Computed values

Task: estimate the DFT-r2SCAN result for EuNaSiO₄ (space group Pnma, No. 62).
Answer: n-type DOS effective mass 12 m_e, effective conduction band density of states (300 K) 1e+21 per cm³, separation between the lowest conduction band and the next one of the same spin 0.00 eV, separation between the spin-up and spin-down conduction band minima 3.77 eV, mh* 2.5 m_e and hole density-of-states effective mass 1.9 m_e

Task: estimate the r2SCAN+rVV10 result for Bi₄Ca₃Ba₂ (space group P2₁/c, No. 14).
Answer: n-type DOS effective mass 1.2 m_e, effective conduction band density of states (300 K) 3.2e+19 per cm³, energy separation to the next conduction band 0.08 eV, mh* 0.56 m_e, hole density-of-states effective mass 1.0 m_e and NV (300 K) 2.7e+19 per cm³

Task: estimate the DFT-r2SCAN result for Bi₆HfO₁₆P₂ (space group C2, No. 5).
Answer: n-type DOS effective mass 0.73 m_e, effective conduction band density of states (300 K) 1.6e+19 per cm³, energy separation to the next conduction band 0.46 eV, mh* 3.9 m_e, hole density-of-states effective mass 5.6 m_e and NV (300 K) 3.4e+20 per cm³

Task: estimate the DFT-r2SCAN result for CsBS₃O₁₁ (space group P2₁/c, No. 14).
Answer: n-type DOS effective mass 0.77 m_e, effective conduction band density of states (300 K) 1.7e+19 per cm³, energy separation to the next conduction band 0.40 eV, hole density-of-states effective mass 24 m_e, NV (300 K) 3e+21 per cm³ and ΔE(VB1–VB2) 0.00 eV

Task: estimate the r2SCAN+rVV10 result for C6H8Ag5N3O11S2 (space group C2/m).
Answer: n-type DOS effective mass 8.3 m_e, effective conduction band density of states (300 K) 6e+20 per cm³, energy separation to the next conduction band 0.02 eV, mh* 4.0 m_e, hole density-of-states effective mass 5.6 m_e and NV (300 K) 3.3e+20 per cm³

Task: estimate the DFT-r2SCAN result for Ga₂₇As₂₆N (space group P1, No. 1).
Answer: n-type DOS effective mass 0.056 m_e, effective conduction band density of states (300 K) 3.3e+17 per cm³, energy separation to the next conduction band 1.14 eV, mh* 0.44 m_e, hole density-of-states effective mass 1.1 m_e and NV (300 K) 2.8e+19 per cm³

Task: estimate the DFT-r2SCAN result for Cu₂Gd₂O₂TeSe (space group P4mm, No. 99).
Answer: n-type DOS effective mass 0.24 m_e, effective conduction band density of states (300 K) 2.9e+18 per cm³, separation between the lowest conduction band and the next one of the same spin 0.26 eV, separation between the spin-up and spin-down conduction band minima 0.21 eV, mh* 0.61 m_e and hole density-of-states effective mass 2.3 m_e

Q: What does r2SCAN+rVV10 give for RbK2As (space group Fm-3m)?
A: The n-type DOS effective mass is 0.17 m_e, the effective conduction band density of states (300 K) is 1.8e+18 per cm³, the energy separation to the next conduction band is 1.55 eV, the mh* is 1.7 m_e, the hole density-of-states effective mass is 12 m_e and the NV (300 K) is 1e+21 per cm³.

Q: What does r2SCAN+U give for NiSb₃P₆O₂₄ (space group R3, No. 146)?
A: The n-type DOS effective mass is 9.5 m_e, the effective conduction band density of states (300 K) is 7.4e+20 per cm³, the separation between the lowest conduction band and the next one of the same spin is 1.69 eV, the separation between the spin-up and spin-down conduction band minima is 2.68 eV, the mh* is 24 m_e and the hole density-of-states effective mass is 18 m_e.

Q: What does DFT-r2SCAN give for SnBeAsP (space group I2₁2₁2₁, No. 24)?
A: The n-type DOS effective mass is 0.72 m_e, the effective conduction band density of states (300 K) is 1.5e+19 per cm³, the energy separation to the next conduction band is 0.09 eV, the mh* is 0.33 m_e, the hole density-of-states effective mass is 0.33 m_e and the NV (300 K) is 4.8e+18 per cm³.

Task: estimate the r2SCAN+U result for FePm₂LiO₆ (space group R3̄, No. 148).
Answer: n-type DOS effective mass 3.9 m_e, effective conduction band density of states (300 K) 1.9e+20 per cm³, separation between the lowest conduction band and the next one of the same spin 0.11 eV, mh* 1.7 m_e, hole density-of-states effective mass 2.2 m_e and NV (300 K) 8e+19 per cm³

Q: What does r2SCAN+rVV10 give for Ta₆GdCl₁₈ (space group R3̄, No. 148)?
A: The n-type DOS effective mass is 9.5 m_e, the effective conduction band density of states (300 K) is 7.3e+20 per cm³, the separation between the lowest conduction band and the next one of the same spin is 1.02 eV, the separation between the spin-up and spin-down conduction band minima is 1.19 eV, the mh* is 13 m_e and the hole density-of-states effective mass is 3.9 m_e.